crystal; system; method; remark; harmonic freq. (intensity-weighted avg.) [1/cm]; harmonic wavenumber after deuteration (H → D) [1/cm]
(101) surface of α-cristobalite SiO2 with 4.9 Q³ silanols/nm²; "band of the bend of OH bonded to Si (the lower in wavenumber of 2 such; 2 modes per cell) at the reacting site before the step Al-O-H* + HfCl4 → Al-O-HfCl3* + HCl (earlier: AlMe3 monomer binds at O-H and loses Me as CH4, then H2O replaces the grafted group's Me with OH, releasing CH4 (twice)), 1.6 nm² cell"; r2SCAN+rVV10; "such values missed their lab check in r2SCAN+rVV10; less sure, as it couples to atoms that were held"; 849; 665